Simulation summary

Calculations on Y3Ir2Sn4 (space group C2/m, No. 12) with r²SCAN yield a resistivity–mean free path product along the worst axis of 46.8 ×10⁻¹⁶ Ω m².
Calculations on Rh6AuZn5 (space group Immm, No. 71) with r²SCAN yield a resistivity–mean free path product along the worst axis of 13.9 ×10⁻¹⁶ Ω m².
Calculations on ScNi3Cu2 (space group P6/mmm, No. 191) with r²SCAN yield a resistivity–mean free path product along the worst axis of 11.5 ×10⁻¹⁶ Ω m².
With r²SCAN, we obtain for HfRu4Ga3 (space group Pmmm, No. 47) a resistivity–mean free path product along the worst axis of 16.6 ×10⁻¹⁶ Ω m².
Calculations on BaPd3In (space group Imma) with r²SCAN yield a resistivity–mean free path product along the worst axis of 34.8 ×10⁻¹⁶ Ω m².
Calculations on YMnAl5 (space group P4/mmm, No. 123) with r²SCAN yield a resistivity–mean free path product along the worst axis of 21.2 ×10⁻¹⁶ Ω m².
Calculations on RuPd2Pt2 (space group R-3m) with r²SCAN yield a resistivity–mean free path product along the worst axis of 8.83 ×10⁻¹⁶ Ω m².